{"formula": "CH₃O* → CH₃* + O* on the Al-terminated D0₂₃ ZrAl₃(110) surface", "xc": "rev-vdW-DF2", "remark": "not checked against measurements", "ΔEr (each adsorbed species calculated separately) [eV]": -0.94}
{"formula": "bare Mo(110)", "case": "ordered monolayer of C6H6O (R-OH → RO* + ½ H2, R = phenyl), 4.09 molecules per nm², 2 per cell", "xc": "optB88-vdW on rev-vdW-DF2 geometries", "remark": "not checked against measurements; noisy by about 0.05 eV", "substrate work function before coating [eV]": 4.85}
{"formula": "added Ir atom in a-Si:H (H content 10 at.%)", "case": "in charge state 0, mean value across supercells", "xc": "DD-PBE0 on r²SCAN geometries", "remark": "not checked against measurements; a learned potential made the glass; a lower path may be missing; a saddle is unconfirmed", "barrier to diffuse 10 Å from its lowest-energy site [eV]": 2.22}
{"formula": "GaAs (F-43m) with Y on 1.56% of the Ga sites (3.4×10²⁰ cm⁻³)", "case": "periodic array of neutral dopants, at the undoped r2SCAN lattice, no spin-orbit coupling", "xc": "TASK on r²SCAN geometries", "remark": "not checked against measurements", "conduction-band velocity normalised to the undoped value, after correction for supercell folding, at the energy to which one electron per dopant would fill the band": 0.99, "spectral weight of the unfolded conduction band at the level corresponding to one electron per dopant [%]": 95, "relative Y weight in conduction-band states at the one-electron-per-dopant filling level [%]": 0.6, "projection of the pristine host conduction band onto the atom the dopant replaces, at the Fermi energy assuming one electron per dopant [%]": 1.0}
{"formula": "Si0.5Ge0.5(100), with OH on each dimer's Si and H on its Ge, on alternate sides of the row", "xc": "HSE06//r²SCAN+rVV10", "remark": "one random arrangement of the alloy; a thin slab's edges, which may be those of its other face", "VBM energy with respect to the vacuum level [eV]": -4.93}
{"formula": "Bi2 on S-deficient monolayer MoS₂ (freestanding, one S vacancy per 16 top S sites)", "case": "unreacted on the surface", "xc": "rev-vdW-DF2", "remark": "the same calculation in r2SCAN+rVV10 missed its lab check; the flat form isn't level", "E_upright/heaped − E_flat [eV]": 0.30}
{"formula": "the reaction HCOOH* → COOH* + H* on Ru(10-15) precovered with 1.8 (EtCp) per nm²", "case": "1.69 nm² cell", "xc": "harmonic transition-state theory on optB88-vdW//rev-vdW-DF2", "remark": "the same calculation in rev-vdW-DF2 missed its lab check on clean surfaces' barriers; any barrier to entering the layer is left out; the saddle is mainly another motion than the bond's breaking", "log10(reaction probability per collision from the gas) at 300 °C, site blocking by the layer ignored": 0.0}
{"formula": "reaction Rh(EtCp)(cod)* → Rh(cyclo[CH2CH2CHCHCH2CHCHCH])(EtCp)* + H* on Rh(211) precovered with 7.9 O per nm²", "case": "1.78 nm² cell, cod: 1,5-cyclooctadiene", "xc": "harmonic transition-state theory on optB88-vdW//rev-vdW-DF2", "remark": "the same calculation in rev-vdW-DF2 missed its lab check on clean surfaces' barriers; the layer rearranges into a higher form than its reference, and a lower one may exist; may be too fast, as any rise to the separated fragments isn't counted", "log10 of the forward rate coefficient in s⁻¹ at 200 °C": -0.1, "log10 of the forward rate coefficient in s⁻¹ at 300 °C": 2.0, "log10 of the forward rate coefficient in s⁻¹ at 400 °C": 3.5, "log10(reaction probability per collision from the gas) at 300 °C, site blocking by the layer ignored": -0.8}
{"formula": "diamond(111), with one H on each top C atom, after adsorbing 2.3 H per nm²", "case": "reaction H(g) → H(surface), 0.88 nm² surface cell", "xc": "HSE06//r²SCAN+rVV10", "remark": "r2SCAN+rVV10 missed its lab check on metals; a rebuilt layer, which a real surface needn't reach", "mean ΔE_rxn from zero up to this coverage [eV]": -1.12}
{"formula": "gas-phase oxidative addition TaHCp2 + NH3 → TaH2(NH2)Cp2", "xc": "transition-state theory with Eckart tunneling on PBE0-D3(BJ)//ωB97X-D3(BJ)", "remark": "the same calculation in ωB97M-V missed its lab check on rates; needs a change of spin, so may be far slower; another path, which needs no crossing of spins, may set the rate; may be far slower at low pressure; strong spin-orbit coupling is left out", "singlet-channel log₁₀[k∞(100 °C)/(cm³ molecule⁻¹ s⁻¹)]": -17.5, "singlet-channel log₁₀[k∞(200 °C)/(cm³ molecule⁻¹ s⁻¹)]": -16.8, "singlet-channel log₁₀[k∞(300 °C)/(cm³ molecule⁻¹ s⁻¹)]": -16.2, "singlet-channel log₁₀[k∞(400 °C)/(cm³ molecule⁻¹ s⁻¹)]": -15.8}
{"formula": "the gas-phase dissociation FeCp(SiH3)(CO)2⁻ → Fe(SiH3)(CO)2⁻ (rearranged) + Cp", "xc": "ωB97M-V//ωB97X-D3(BJ)", "remark": "not checked against measurements; the double hybrid and the other functionals disagree; spin-contaminated", "energy of dissociation at 0 K [eV]": 2.79}
{"formula": "non-crystalline In-Zn oxide of metal composition In:Zn = 1:5", "case": "Zn atom (with a share of the trapped electrons; neighbours O at 2.00, 2.04 and 2.09 Å; nearest metal Zn at 2.60 Å; 4.53 Å from the defect) at interstitial H (charge -1; as a hydroxyl; nearest metals Zn at 2.5 Å, Zn at 2.5 Å, Zn at 2.5 Å, Zn at 2.6 Å and Zn at 3.1 Å)", "xc": "LAK ΔSCF on r²SCAN geometries", "remark": "not checked against measurements; a learned potential made the glass; it may ionize in a larger cell; metals trap two of the electrons, and in HSE06 such forms are almost never as stable as charge +1; without the cell's charged background, about 0.2 eV higher per unit of positive charge", "XPS chemical shift ΔEb of the Zn 2p level relative to its mean in the defect-free film [eV]": -0.11}
{"formula": "a 6-atom Pd cluster on α-cristobalite SiO2(101) with 4.9 F per nm²", "case": "lowest form found, unreacted with the surface", "xc": "rev-vdW-DF2", "remark": "the same calculation in r2SCAN+rVV10 missed its lab check; includes a change of depth between the clusters", "fragmentation energy, N → 4 + 2 atoms, both fragments adsorbed [eV]": 3.12}
{"formula": "AlCTi₂", "sg": "P6₃/mmc", "case": "interstitial germanium", "xc": "DFT-r2SCAN", "remark": "not checked against measurements", "dissolution energy of Ge, referenced to bulk Ge [eV]": 0.28}
{"formula": "4H-CSi", "case": "pair made of silicon-site vanadium and silicon-site scandium, 4H polytype, charge -1, spin 1/2, on the quasi-cubic site of Si and the quasi-cubic site of Si, about C1 symmetry, nucleus: Si with 4 C at 1.87 to 1.90 Å, 3.05 Å from the atom with the most spin, mean of 2 alike", "xc": "PBEsol on HSE06 geometries", "remark": "the isotropic part lacks core polarization", "isotropic ²⁹Si hyperfine parameter A_iso [MHz]": -42.0, "A_dip(²⁹Si) (A∥ = A_iso + 2A_dip) [MHz]": -1.56}
{"formula": "the reaction AlH(CH3)2* → AlH(CH3)* + CH3* on Al-terminated RuAl(100) precovered with 2.5 Me-amd per nm²", "case": "1.61 nm² cell, Me-amd: N,N'-dimethylacetamidinate", "xc": "optB88-vdW//rev-vdW-DF2", "remark": "the same calculation in rev-vdW-DF2 missed its lab check on clean surfaces' barriers; the clean surface's cell may differ in width", "ΔΔE_TS (covered − clean, each vs. gas phase) [eV]": 0.48}
{"formula": "bare monoclinic HfO2(-111)", "case": "O atom (in C12H10Co2O6; bonded to C, and to Hf of the surface; O-C 1.17 Å, O-surface Hf 2.55 Å; one of 2 alike) of reacted dicobalt hexacarbonyl tert-butylacetylene (rearranged), coverage 0.76 per nm²", "xc": "HSE06 ΔSCF on r²SCAN+rVV10 geometries", "remark": "its lab check passed, but had no case like this; other products may be lower; less sure, as electrons probably drifted into a level that the hole pulls down", "BE(O 1s) relative to E_vac of the surface prior to adsorption (single-line experimental calibration) [eV]": 538.82, "binding energy offset of the oxygen 1s photoemission peak from the substrate's own peak [eV]": 3.34}
{"formula": "polar orthorhombic ZrO₂ (space group Pca2_1) with 3.12% of the cations replaced by Si and 3.12% by Ce", "case": "fully relaxed, single Zr₃₀SiCeO₆₄ SQS", "xc": "DFT-HSE06", "remark": "not checked against measurements", "tr(ε∞)/3": 4.67}
{"formula": "BeO", "sg": "P6₃mc", "case": "wurtzite-type, stretched along [101̄0] with transverse and shear stresses relaxed to zero", "xc": "DFT-PBEsol", "remark": "not checked against measurements", "nominal tensile strain at the stress maximum [%]": 15}
{"formula": "P out-diffusion at Si-terminated TaSi₂(101̄2)", "case": "areal density 1.0 P atoms/nm², from the strongest binding site no more than 2.15 Å below the surface to the strongest one on it", "xc": "r²SCAN+rVV10 + harmonic transition-state theory on rescaled rev-vdW-DF2 geometries and vibrations", "remark": "not checked against measurements; a host atom moved far off its site; metastable, as a structure with a displaced host atom lies over 1 eV lower; rough, as the saddle is mainly a motion of other atoms", "log₁₀ rate constant (s⁻¹) at 200 °C": 9.2, "log₁₀ rate constant (s⁻¹) at 300 °C": 9.8, "log₁₀ rate constant (s⁻¹) at 400 °C": 10.3}
{"formula": "cubic In₂O₃", "case": "pair made of indium-site magnesium and indium-site aluminum, charge 0, spin 1/2, on the In site with 6 O at a mean 2.18 Å and the In site with 6 O at a mean 2.19 Å, about C1 symmetry, nucleus: Al with 6 O at 1.92 to 2.02 Å, part of the defect, 1.97 Å from the atom with the most spin", "xc": "DD-PBE0 on HSE06 geometries", "remark": "a lower, rearranged state exists; the isotropic part lacks core polarization", "isotropic hyperfine parameter a for ²⁷Al [MHz]": -21.5, "axial part b of the aluminum-27 hyperfine interaction (A∥ = A_iso + 2b) [MHz]": 0.84}
{"formula": "A-La₂O₃", "case": "lanthanum-site copper, charge state -2", "xc": "DFT-r2SCAN", "remark": "such values missed their lab check, which had only other elements", "La 3d ΔBE (initial state, defective minus perfect crystal, 2-atom average at 3.5 Å from the defect center) [eV]": -0.14, "La 3d ΔBE (initial state, defective minus perfect crystal, 2-atom average at 3.6 Å from the defect center) [eV]": -0.11, "initial-state La 3d core-level shift ΔEB with respect to the perfect crystal for the atom at 3.8 Å from the defect centre [eV]": -0.05, "initial-state La 3d core-level shift ΔEB with respect to the perfect crystal for the atom at 5.2 Å from the defect centre [eV]": -0.44, "initial-state La 3d core-level shift ΔEB with respect to the perfect crystal for the atom at 5.8 Å from the defect centre [eV]": -0.44, "initial-state La 3d core-level shift ΔEB with respect to the perfect crystal for the atom at 5.9 Å from the defect centre [eV]": -0.44}
{"formula": "gaseous GeMe3(NiPr2)", "case": "name: (diisopropylamino)trimethylgermane", "xc": "ωB97M-V without VV10//ωB97X-D3(BJ)", "remark": "not checked against measurements", "mean static electronic polarizability volume α′ [Å³]": 22.3}
{"formula": "polar orthorhombic (Pca21) Hf0.5Zr0.5O2 with Al on 6.25% of the cation sites and H on 3.12% of the anion sites", "case": "stress-free, one quasi-random Hf15Zr15Al2O62H2 cell, uniform polarization reversal through the tetragonal structure", "xc": "DFT-r2SCAN", "remark": "not checked against measurements", "transition-state energy for polarization switching, relative to the initial polar state [meV per formula unit]": 51.3, "energy difference between the reversed and initial states at fixed dopant positions [meV per formula unit]": 34.6, "ferroelectric polarization Ps along c, half of the total reversal 2P_s [μC/cm²]": 43.6}